DFT results

Compound & Symmetry & Method & Remark & Calculated minimum direct band gap [eV] \\
\hline
TlBi(PO4)2 & I-4 & HSE & - & 3.39 \\
Er2(C2O4)(HPO3)2·4H2O & P-1 & HSE & 4f levels left out & 5.67 \\